RPBE-D3(0) on r²SCAN+rVV10 geometries gives one Se atom on free-standing monolayer h-BN with a single B vacancy whose 3 rim atoms are replaced by O (remark: r2SCAN+rVV10 missed the one such barrier measured; bonds of the sheet break open; the atom probably desorbs more easily than it passes; partly strain, at r2SCAN+rVV10's lattice constant) a barrier height for translocation through the sheet starting from where it lands of 3.23 eV.

RPBE-D3(0) on r²SCAN+rVV10 geometries predicts that one F atom on free-standing monolayer 1H-WS₂ with two S vacancies, one in each face and as close as they can be (remark: r2SCAN+rVV10 missed the one such barrier measured; bonds of the sheet break open; only between two bound sites, not for getting free; partly strain, at r2SCAN+rVV10's lattice constant) has a barrier height for translocation through the sheet starting from where it lands of 3.22 eV.